Computed values

1. (10-10)-oriented AlN whose outermost Al atoms each carry one NH2 and whose outermost N atoms each carry one H, Al atom (in C2H7AlN; bonded to N and C, and to 2 N of the surface) of the adsorbed product of the step N-AlEt2* + NH3 → N-AlEt(NH2)* + C2H6 (earlier: AlEt3 monomer binds at N-H and loses Et as C2H6), adsorption density 1.08 nm⁻²: r2SCAN ΔSCF on r2SCAN+rVV10 geometries (remark: its lab check passed, but had no case like this; its calibration, in a metal, may not carry over; the product may have lower forms) Al 2p3/2 XPS binding energy referred to the vacuum level of the surface before adsorption and calibrated to a single measured peak 77.24 eV
2. hydroxylated α-Al2O3(0001), with 15.3 bridging OH per nm², Al atom (in C3H9Al, which has no bond to the surface; bonded to 3 C) of the adsorbed product of the step O-SiMe3* + Al2Me6 → O-Al2Me5* + SiMe4 (earlier: SiMe3(NMe2) binds at O-H and loses NMe2 as HNMe2), coverage 0.73 per nm²: PBEsol ΔSCF on r2SCAN+rVV10 geometries (remark: its lab check passed, but had no case like this; its calibration, in a metal, may not carry over; the product may have lower forms) Al 2p3/2 XPS binding energy referred to the vacuum level of the surface before adsorption and calibrated to a single measured peak 77.17 eV
3. clean RuAl(110), surface Al atom (bonded to 6 Ru and 4 Al, and to Cl of the adsorbate; 0.1 Å below the adsorbate-free surface's top heavy atom; one of 2 alike) beside reacted InCl3 (split into ClIn (on Ru) and 2 × Cl (on Al and Ru)), adsorption density 1.00 nm⁻²: r2SCAN ΔSCF on r2SCAN+rVV10 geometries (remark: its lab check passed, but had no case like this; its calibration, in a metal, may not carry over; other products may be lower) Al 2p3/2 XPS peak position on a Fermi-referenced binding-energy scale calibrated with one measured line 72.28 eV
4. bare NiAl(110), surface Al atom (bonded to 6 Ni and 4 Al, and to Ni of the adsorbate; level with the adsorbate-free surface's top heavy atom; one of 2 alike) beside intact adsorbed Ni(CO)4, coverage 1.08 per nm²: PBEsol ΔSCF on r2SCAN+rVV10 geometries (remark: its lab check passed, but had no case like this; partly dissociated, with a bond stretched by over 18%; its calibration, in a metal, may not carry over; at best metastable, as a reacted form is lower) Al 2p3/2 XPS peak position on a Fermi-referenced binding-energy scale calibrated with one measured line 72.67 eV